Computed values

- rock-salt MgO, (Na_Mg–N_O) defect complex, charge 0, spin 1, about C2v symmetry, nucleus: O with 6 Mg at 2.09 to 2.11 Å, 3.01 Å from the atom with the most spin, mean of 2 alike: HSE06 ¹⁷O A_iso 1.30 MHz, ¹⁷O anisotropic hfi parameter (A∥ − a)/2 -0.15 MHz, ¹⁷O NQCC -0.31 MHz, η_EFG 0.87, N↑ − N↓ in the atom's Voronoi cell -0.003 electrons, p contribution to the site's PAW-sphere spin magnetisation -0.002 electrons
- polar orthorhombic HfO2 [No. 29], Ta_Hf, charge 0, spin 1/2, about C1 symmetry, nucleus: O with 3 Hf at 2.03 to 2.14 Å, 3.47 Å from the atom with the most spin: HSE06 (remark: the electron may be partly the host's own) ¹⁷O A_iso -6.04 MHz, ¹⁷O anisotropic hfi parameter (A∥ − a)/2 -0.95 MHz, ¹⁷O NQCC 1.83 MHz, η_EFG 0.54, N↑ − N↓ in the atom's Voronoi cell 0.010 electrons, N_s↑ − N_s↓ in the atom's PAW sphere 0.001 electrons
- cubic Y2O3, (V_Y–N_O) defect complex, charge -1, spin 1/2, on the Y site with 6 O at a mean 2.28 Å, about C1 symmetry, nucleus: O with 1 N at 1.38 Å and 2 Y at 2.37 to 2.44 Å, 1.38 Å from the atom with the most spin: r²SCAN on HSE06 geometries (remark: this charge is never the stable one; in a test radical the isotropic part was over 25% off the all-electron value) ¹⁷O A_iso -38.4 MHz, ¹⁷O anisotropic hfi parameter (A∥ − a)/2 -36.6 MHz
- alpha-Al2O3, Ta_i, charge -1, spin 1, about C1 symmetry, nucleus: O with 3 Al at 1.86 to 1.94 Å and 1 Ta at 2.14 Å, 2.14 Å from the atom with the most spin: r²SCAN on HSE06 geometries (remark: this charge is never the stable one; the ground state is unsure; in a test radical the isotropic part was over 25% off the all-electron value) ¹⁷O A_iso -7.13 MHz, ¹⁷O anisotropic hfi parameter (A∥ − a)/2 2.79 MHz
- zircon-type HfSiO4, Ni_Hf, charge 0, spin 1, about C1 symmetry, nucleus: O with 1 Si at 1.61 Å, 1 Ni at 2.02 Å and 1 Hf at 2.08 Å, 2.02 Å from the atom with the most spin: HSE06 ¹⁷O A_iso -20.0 MHz, ¹⁷O anisotropic hfi parameter (A∥ − a)/2 -5.73 MHz, ¹⁷O NQCC -3.22 MHz, η_EFG 0.85, N↑ − N↓ in the atom's Voronoi cell 0.052 electrons, N_s↑ − N_s↓ in the atom's PAW sphere 0.005 electrons
- α-quartz SiO2, (Li_i–Hf_Si) defect complex, charge 0, spin 1/2, about C2 symmetry, nucleus: O with 2 Si at 1.60 to 1.62 Å, 4.03 Å from the atom with the most spin, mean of 2 alike: DD-PBE0 on HSE06 geometries (remark: this charge is never the stable one) ¹⁷O A_iso -2.44 MHz, ¹⁷O anisotropic hfi parameter (A∥ − a)/2 -0.29 MHz, ¹⁷O NQCC -5.21 MHz, N↑ − N↓ in the atom's Voronoi cell 0.005 electrons
- bixbyite In2O3 [Ia-3], Sn on In's site next to interstitial O, charge 0, spin 1/2, on the In site with 6 O at a mean 2.19 Å, about C1 symmetry, nucleus: O with 1 Sn at 2.08 Å, 2 In at 2.09 to 2.16 Å and 1 O at 2.14 Å, 2.14 Å from the atom with the most spin: DD-PBE0 on HSE06 geometries (remark: this charge is never the stable one) ¹⁷O A_iso -73.3 MHz, ¹⁷O anisotropic hfi parameter (A∥ − a)/2 -59.8 MHz, ¹⁷O NQCC -3.88 MHz, N↑ − N↓ in the atom's Voronoi cell 0.357 electrons
- monoclinic ZrO2 [P21/c], Al on Zr's site next to N on O's site, charge +3, spin 1/2, on the O site with 3 Zr at a mean 2.09 Å, about C1 symmetry, nucleus: O with 1 N at 1.30 Å and 2 Zr at 2.18 to 2.40 Å, 1.3 Å from the atom with the most spin: DD-PBE0 on HSE06 geometries ¹⁷O A_iso -22.3 MHz, ¹⁷O anisotropic hfi parameter (A∥ − a)/2 -42.2 MHz, ¹⁷O NQCC -11.5 MHz, N↑ − N↓ in the atom's Voronoi cell 0.238 electrons
- wurtzite ZnO, (Mg_Zn–Ag_Zn) defect complex, charge +1, spin 1, about C1 symmetry, nucleus: O with 3 Zn at 2.02 to 2.03 Å and 1 Ag at 2.13 Å, 2.13 Å from the atom with the most spin, mean of 2 alike: DD-PBE0 on HSE06 geometries ¹⁷O A_iso -24.8 MHz, ¹⁷O anisotropic hfi parameter (A∥ − a)/2 -31.5 MHz, ¹⁷O NQCC -7.33 MHz, N↑ − N↓ in the atom's Voronoi cell 0.401 electrons
- ordered Hf0.5Zr0.5O2 [No. 7], (V_O–Sc_Hf) defect complex, polar orthorhombic phase, Hf and Zr in alternate (001) planes, charge +2, spin 1/2, on the O site with 2 Hf and 1 Zr at a mean 2.11 Å, about C1 symmetry, nucleus: O with 2 Hf at 2.14 to 2.21 Å and 2 Zr at 2.20 to 2.22 Å, 2.72 Å from the atom with the most spin: HSE06 ¹⁷O A_iso -2.21 MHz, ¹⁷O anisotropic hfi parameter (A∥ − a)/2 -3.73 MHz, ¹⁷O NQCC -1.65 MHz, η_EFG 0.37, N↑ − N↓ in the atom's Voronoi cell 0.018 electrons, p contribution to the site's PAW-sphere spin magnetisation 0.017 electrons
- rutile GeO2 [No. 136], (V_O–N_O) defect complex, charge 0, spin 1/2, about C2v symmetry, nucleus: O with 3 Ge at 1.87 to 1.93 Å, 1.87 Å from the atom with the most spin, mean of 4 alike: r²SCAN on HSE06 geometries (remark: this charge is never the stable one; in a test radical the isotropic part was over 25% off the all-electron value) ¹⁷O A_iso -44.1 MHz, ¹⁷O anisotropic hfi parameter (A∥ − a)/2 -5.88 MHz
- hexagonal La2O3, Co_La, charge +3, spin 5/2, about Cs symmetry, nucleus: O with 1 Co at 1.79 Å and 3 La at 2.65 to 3.21 Å, 1.79 Å from the atom with the most spin: PBEsol on HSE06 geometries (remark: a lower, rearranged state exists; not a gapped ground state in this method) ¹⁷O A_iso -9.05 MHz, ¹⁷O anisotropic hfi parameter (A∥ − a)/2 3.13 MHz, ¹⁷O NQCC 0.92 MHz, N↑ − N↓ in the atom's Voronoi cell 0.404 electrons
- rutile (TiO2), vanadium atom occupying a titanium lattice site, charge 0, spin 1/2, about C2v symmetry, nucleus: O with 2 Ti at 1.90 to 1.98 Å and 1 V at 1.96 Å, 1.96 Å from the atom with the most spin, mean of 4 alike: DD-PBE0 on HSE06 geometries (remark: its structure isn't quite that of the measured centre) ¹⁷O A_iso 3.48 MHz, ¹⁷O anisotropic hfi parameter (A∥ − a)/2 -3.83 MHz, ¹⁷O NQCC -1.83 MHz, N↑ − N↓ in the atom's Voronoi cell 0.013 electrons
- monoclinic Ga2O3, (Ca_Ga–Al_Ga) defect complex, charge +1, spin 1, on the Ga site with 6 O at a mean 2.00 Å and the Ga site with 6 O at a mean 2.00 Å, about C1 symmetry, nucleus: O with 1 Ga at 1.92 Å, 1 Al at 1.96 Å and 1 Ca at 2.31 Å, 3.71 Å from the atom with the most spin: PBEsol on HSE06 geometries ¹⁷O A_iso -11.1 MHz, ¹⁷O anisotropic hfi parameter (A∥ − a)/2 -38.9 MHz, ¹⁷O NQCC -7.25 MHz, N↑ − N↓ in the atom's Voronoi cell 0.529 electrons
- sinoite (Si2N2O), (Al_Si–Al_Si) defect complex, charge -1, spin 1/2, about C1 symmetry, nucleus: O with 2 Si at 1.62 to 1.63 Å, 2.71 Å from the atom with the most spin: r²SCAN on HSE06 geometries (remark: in a test radical the isotropic part was over 25% off the all-electron value) ¹⁷O A_iso -4.91 MHz, ¹⁷O anisotropic hfi parameter (A∥ − a)/2 -5.26 MHz
- tetragonal SrTiO3 [I4/mcm], Tc on Ti's site, charge 0, spin 3/2, about C1 symmetry, nucleus: O with 2 Ti at 1.90 to 2.01 Å and 2 Sr at 2.67 to 2.70 Å, 4.3 Å from the atom with the most spin, mean of 4 alike: HSE06 (remark: some of the distortion may be the host's own) ¹⁷O A_iso -0.18 MHz, ¹⁷O anisotropic hfi parameter (A∥ − a)/2 -0.33 MHz, ¹⁷O NQCC -1.09 MHz, η_EFG 0.09, N↑ − N↓ in the atom's Voronoi cell 0.004 electrons, p contribution to the site's PAW-sphere spin magnetisation 0.003 electrons